DFT results

Formula & Space group & Method & Result \\
\hline
In3Ir & I-4, no. 82 & r2SCAN & crystallographic density Dx 10.68 g/cm^3; decomposition energy ΔEd (compound minus competing phases) 94 meV per atom; crystal binding energy relative to isolated atoms 3.75 eV per atom; total DOS at the Fermi energy 0.54 per eV per atom \\
Mg4PoSe3 & P-6m2, no. 187 & r2SCAN & bulk modulus B0 59 GPa \\